Simulation summary

- clean TiC(100) slab, etch step HCl(g) → Cl (on 1 Ti) + H (on 1 C) (HCl breaking its H-Cl bond), simulation cell with a 1.21 nm² cross-section parallel to the surface: RPBE//r2SCAN+rVV10 (remark: not checked against measurements) E(product) − E(separated reactants) -0.65 eV
- Al(Me-amd)(CH3) adsorbed on Ru(10-11), Me-amd: N,N'-dimethylacetamidinate: rev-vdW-DF2 (remark: this method missed its lab check) formation energy w.r.t. Al(s) + CH4(g) + NH3(g) + H2(g) 0.82 eV
- B–Ne pair (neutral atoms, isolated), most stable electronic state found, plus sign indicates excess positive charge on the Ne side: scalar-relativistic r2SCAN electric dipole moment μ(r = 0.25 Å) -1.10 D, electric dipole moment μ(r = 0.3 Å) -1.11 D, electric dipole moment μ(r = 0.35 Å) -1.57 D, electric dipole moment μ(r = 0.4 Å) -2.83 D, electric dipole moment μ(r = 0.45 Å) -3.04 D, electric dipole moment μ(r = 0.5 Å) -3.16 D
- gas-phase reaction Co(CO)2(NO)(PH3) → Co(CO)(NO)(PH3) + CO: PBE0-D3(BJ) initial-state Co-C bond length for the ligand that is lost 1.787 angstrom, total Wiberg-Mayer bond index to the leaving ligand 0.72, relaxed bond force constant k_relaxed for the bond that dissociates 248 N/m, net Bader charge on the leaving group in the reactant -0.19 e, vertical bond dissociation energy, electronic energy only 182 kJ mol⁻¹